## MgCd2Te3 (space group Cc), (010) surface, 20.6 Å film
hybrid DFT (HSE06) results
electron affinity χ: 3.6 eV

## In5AsSb4 (space group R-3m)
HSE12s results
electronic density of states near the Fermi level (within about 0.2 eV): 0.532 states/eV per atom